Calculated properties

Y$_2$ErDyN$_4$ in P2/m / r2SCAN / formation energy: -2.00 eV/atom
Na5UTe5 in C2/m / r²SCAN+rVV10 / magnetic moment: 0.00 μB per atom
C$_{16}$H$_{28}$Cl$_2$Pt in P$\bar{1}$ / r²SCAN+rVV10 / average Pt Bader charge: 0.56 e / average C Bader charge: -0.01 e / average H Bader charge: 0.02 e / average Cl Bader charge: -0.51 e
Sc2InS4 in Fd-3m / r2SCAN / density of states at the Fermi energy: 0.43 per eV per atom
NaK$_3$P$_2$O$_7$ in C222$_1$ / r2SCAN / m$_h$* along c: 17 m0 / hole effective mass along [100]: 31 m0 / m*$_h$,b: 42 m0
ZnPt$_3$Rh$_4$ in C2/m / r2SCAN / average volume per atom: 14.3 Å^3/atom
LuPrSe$_3$ in Cmcm / r²SCAN+rVV10 / elastic stiffness constant C$_{11}$: 140 GPa / elastic stiffness constant C$_{12}$: 43.3 GPa / elastic stiffness constant C$_{13}$: 42.9 GPa / elastic stiffness constant C$_{22}$: 102 GPa / elastic stiffness constant C$_{23}$: 56.1 GPa / elastic stiffness constant C$_{33}$: 129 GPa
Ti4CuGaN2 in P-6m2 / r2SCAN / density ρ: 5.79 g cm⁻³
Pu$_2$H$_2$I$_3$Br in P3m1 / r²SCAN+rVV10 shifted to the HSE06 gap / long-wavelength refractive index: 2.16 / ε$_∞$: 4.65 / real part of the complex refractive index at 589 nm: 2.23 / zero-frequency electronic birefringence Δn(0): 0.057 / birefringence value (Δn) at λ = 589 nm: 0.101 / Abbe number: 15
W$_{14}$VTa in Cmmm / r2SCAN / average Ta Bader charge: 0.76 e / average V Bader charge: 0.89 e / average W Bader charge: -0.12 e
Pd$_2$Y$_2$B$_2$CN in P4mm / r2SCAN / density of states at the Fermi energy: 0.31 per eV per atom
YIr2Ge2 in P4/nmm / r2SCAN / imaginary part of the interband dielectric function at 3 eV: 11 / imaginary part of the interband dielectric function at 5 eV: 8.3
Na$_2$KRbSe$_2$ in P4mm / r²SCAN+rVV10 shifted to the HSE06 gap / long-wavelength refractive index: 1.93 / ε$_∞$: 3.71 / real part of the complex refractive index at 589 nm: 2.02 / zero-frequency electronic birefringence Δn(0): 0.027 / birefringence value (Δn) at λ = 589 nm: 0.031 / Abbe number: 12
ZrTiIn2 in P4/mmm / r2SCAN / small-sphere absorption in water over the 400–700 nm range: 15 μm²/μm³ / small-sphere absorption in water over the 700–1350 nm range: 6.1 μm²/μm³
C$_{11}$H$_{12}$O$_7$S in P2$_1$/m / r²SCAN+rVV10 / Bader volume averaged over C sites: 8.9 Å^3 / Bader volume averaged over H sites: 4.5 Å^3 / Bader volume averaged over O sites: 17.8 Å^3 / Bader volume averaged over S sites: 17.4 Å^3
NbCaSr$_2$O$_6$ in C2/m / r2SCAN / d ln M/d ln V: 0.30 / incompressibility K: 111 GPa
Pt$_4$LaBaGe$_4$ in Pm / r2SCAN / plasma frequency ω$_p$: 4.23 eV / Fermi-surface rms average of v$_F$: 5.37 ×10⁵ m/s / ρ·λ: 15.5 ×10⁻¹⁶ Ω m² / plasma frequency along the direction where it is lowest: 2.30 eV / plasma frequency along the direction where it is highest: 5.09 eV / ρλ product along the best axis: 10.9 ×10⁻¹⁶ Ω m²
Y$_6$GeTe$_2$Se$_3$ in C2/m / r²SCAN+rVV10 / average volume per atom: 25.8 Å^3/atom
IrTaSr in P4/nmm / r2SCAN / elastic stiffness constant C$_{11}$: 166 GPa / elastic stiffness constant C$_{12}$: 68.1 GPa / elastic stiffness constant C$_{13}$: 39.9 GPa / elastic stiffness constant C$_{33}$: 45.8 GPa / elastic stiffness constant C$_{44}$: 28.9 GPa / elastic stiffness constant C$_{66}$: 46.0 GPa
Np$_2$MnK$_2$Se$_6$ in C2/m / r²SCAN+rVV10 / barycentre of the filled part of the Np 5f band referenced to the valence band edge E$_v$: -0.94 eV / Se 4p orbital occupancy per atom: 4.7 / barycentre of the filled part of the Se 4p band referenced to the valence band edge E$_v$: -2.00 eV
GaCoMg in Imma / r2SCAN / modulus of the cobalt nuclear quadrupole coupling e²Qq/h: 14.9 MHz / highest ν$_{NQR}$(Co): 3.14 MHz / principal EFG component V$_{zz}$ at the Ga site: -8.36 ×10²¹ V/m² / asymmetry parameter of the electric field gradient at Ga: 0.81 / modulus of the gallium nuclear quadrupole coupling e²Qq/h: 34.6 MHz / highest ν$_{NQR}$(Ga): 19.1 MHz
Na4SiSe4 in Pnma / r²SCAN+rVV10 / Si 3p orbital occupancy per atom: 2.3 / Se 4p orbital occupancy per atom: 4.9 / barycentre of the filled part of the Se 4p band referenced to the valence band edge E$_v$: -1.54 eV
Pu$_2$MnLiO$_8$ in Cmmm / r²SCAN+U / on-site magnetic moment m_Mn: 3.27 μB / on-site magnetic moment m_Pu: 2.08 μB
GaCsCl$_3$ in P$\bar{1}$ / r²SCAN+rVV10 / average Cs Bader charge: 0.88 e / average Ga Bader charge: 1.14 e / average Cl Bader charge: -0.67 e